Computed values

Within r2SCAN + SOC, CuMgScTe3 (P21/m) is found to have a valence spin splitting of 0.00 meV, a valence spin splitting coefficient α of 0.00 eV Å, a conduction spin splitting of 0.00 meV and a conduction spin splitting coefficient α of 0.00 eV Å.
Within r2SCAN + SOC, Ba3YIrO6 (R-3c) is found to have a valence spin splitting of 0.00 meV, a valence spin splitting coefficient α of 0.00 eV Å, a conduction spin splitting of 0.00 meV and a conduction spin splitting coefficient α of 0.00 eV Å.
Within r2SCAN + SOC, GaAsO4·H2O (C2/c) is found to have a valence spin splitting of 0.00 meV, a valence spin splitting coefficient α of 0.00 eV Å, a conduction spin splitting of 0.00 meV and a conduction spin splitting coefficient α of 0.00 eV Å.
C6H4CdN2O4S3 (P212121) was studied in r2SCAN + SOC, where its valence spin splitting equals 0.00 meV and its conduction spin splitting equals 1 meV.
Within r2SCAN + SOC, CsAgO (I4/mmm) is found to have a valence spin splitting of 0.00 meV, a valence spin splitting coefficient α of 0.00 eV Å, a conduction spin splitting of 0.00 meV and a conduction spin splitting coefficient α of 0.00 eV Å.
Within r2SCAN + SOC, C18H16 (C2/c) is found to have a valence spin splitting of 0.00 meV, a valence spin splitting coefficient α of 0.00 eV Å, a conduction spin splitting of 0.00 meV and a conduction spin splitting coefficient α of 0.00 eV Å.
InGaHfCl6 (P312) was studied in r2SCAN + SOC, where its valence spin splitting equals 8 meV and its conduction spin splitting equals 140 meV.
KRhPbH6 (F-43m) was studied in r2SCAN + SOC, where its valence spin splitting equals 29 meV and its conduction spin splitting equals 0.00 meV.
Within r2SCAN + SOC, Cs2IF7 (C2/c) is found to have a valence spin splitting of 0.00 meV, a valence spin splitting coefficient α of 0.00 eV Å, a conduction spin splitting of 0.00 meV and a conduction spin splitting coefficient α of 0.00 eV Å.
Within r2SCAN + SOC, B2S3 (R-3c) is found to have a valence spin splitting of 0.00 meV, a valence spin splitting coefficient α of 0.00 eV Å, a conduction spin splitting of 0.00 meV and a conduction spin splitting coefficient α of 0.00 eV Å.
Within r2SCAN + SOC, K2Mg2Si2O7 (P-31m) is found to have a valence spin splitting of 0.00 meV, a valence spin splitting coefficient α of 0.00 eV Å, a conduction spin splitting of 0.00 meV and a conduction spin splitting coefficient α of 0.00 eV Å.
Within r2SCAN + SOC, Na2TlPaTe4 (P2/m) is found to have a valence spin splitting of 0.00 meV, a valence spin splitting coefficient α of 0.00 eV Å, a conduction spin splitting of 0.00 meV and a conduction spin splitting coefficient α of 0.00 eV Å.